When the reaction Cl* → Cl(g) (desorption of a radical) at a surface C atom on diamond (110) (H-terminated apart from the reacting site) (neighbouring C site occupied by H, cell area 1.07 nm²) is calculated with rev-vdW-DF2//r²SCAN+rVV10 (remark: not checked against measurements), the reaction energy for desorption is 3.27 eV.